Calculated properties

| Formula | Functional | Remark | Result | measured |
|---|---|---|---|---|
| I41/amd Sn(110) on P4/nmm ZrSiSe(001) | r2SCAN+rVV10 | - | work of separation per unit area 0.398 J m⁻²; shortest interfacial contact distance 2.96 angstrom; work function difference (Sn minus ZrSiSe) -0.313 eV | - |
| tetragonal SrTiN2(001)/cubic CaS(100) | r2SCAN+rVV10 | - | work of separation per unit area 1.46 J m⁻²; shortest interfacial contact distance 2.61 angstrom; dipole potential step across the interface -1.70 eV | - |
| Ga(010) on Al2O3(0001) (corundum structure) | r2SCAN+rVV10 | this method failed a lab check: a work of adhesion's change between two substrates | interface separation energy 1.09 J m⁻²; work of adhesion (lesser of the work of separation and twice the metal surface energy) 1.09 J m⁻²; contact angle θ 100 ° | Ga on Al2O3: work of adhesion = 0.345 J/m² (liquid metal, sessile drop) |
| cubic LaSb(100)/cubic CaF2(111) | r2SCAN+rVV10 | this method failed a lab check: work of separation | work of separation per unit area 0.534 J m⁻² | - |
| B1 KI(110)/cubic InP(110) | r2SCAN+rVV10 | - | work of separation per unit area 0.327 J m⁻²; shortest interfacial contact distance 3.05 angstrom; dipole potential step across the interface -1.51 eV | - |
| orthorhombic FeP2(010)/rhombohedral Al2O3(0001) | r2SCAN+rVV10 | - | work of separation per unit area 0.661 J m⁻²; shortest interfacial contact distance 2.45 angstrom; dipole potential step across the interface 0.272 eV | - |
| hexagonal Mg(10-10)/tetragonal TaTe4(100) | r2SCAN+rVV10 | - | work of separation per unit area 1.18 J m⁻²; shortest interfacial contact distance 2.80 angstrom; work function difference (Mg minus TaTe4) -1.21 eV | - |
| P4/mmm TaRu(111) on P-31c Ti3O(0001) | r2SCAN+rVV10 | - | work of separation per unit area 5.07 J m⁻²; shortest interfacial contact distance 2.42 angstrom; work function difference (TaRu minus Ti3O) 0.000672 eV | - |
| cubic Si(111)/tetragonal PtS(101) | r2SCAN+rVV10 | - | work of separation per unit area 2.17 J m⁻²; shortest interfacial contact distance 2.21 angstrom; dipole potential step across the interface -0.498 eV | - |
| hexagonal Mg(10-11)/cubic FeRh(110), lattice match 2 | r2SCAN+rVV10 | - | work of separation per unit area 2.75 J m⁻²; shortest interfacial contact distance 2.63 angstrom; work function difference (Mg minus FeRh) -1.05 eV | - |
| orthorhombic IrGe(001)/monoclinic Gd3BiO3(001) | r2SCAN+rVV10 | this method failed a lab check: work of separation | work of separation per unit area 1.53 J m⁻² | - |
| P42/n Zr3Ge(110) on Pnma MoO3(100) | r2SCAN+rVV10 | this method failed a lab check: work of separation | work of separation per unit area 4.91 J m⁻² | - |
| P31c Ge3N4(10-10) on P63mc InN(11-20) | r2SCAN+rVV10 | - | work of separation per unit area 1.65 J m⁻²; shortest interfacial contact distance 1.81 angstrom; dipole potential step across the interface 0.354 eV | - |
| tetragonal Zr2Ni(101)/trigonal PtSe2(0001) | r2SCAN+rVV10 | - | work of separation per unit area 2.56 J m⁻²; shortest interfacial contact distance 2.33 angstrom; work function difference (Zr2Ni minus PtSe2) -1.38 eV | - |
| α-Li3N(10-10)/cubic GaAs(111)A, lattice match 3 | r2SCAN+rVV10 | - | work of separation per unit area 1.31 J m⁻²; shortest interfacial contact distance 1.97 angstrom; dipole potential step across the interface -2.77 eV | - |
| tetragonal Hf3Te2(001)/tetragonal HfH2(112) | r2SCAN+rVV10 | - | work of separation per unit area 1.03 J m⁻²; shortest interfacial contact distance 2.65 angstrom; work function difference (Hf3Te2 minus HfH2) 0.701 eV | - |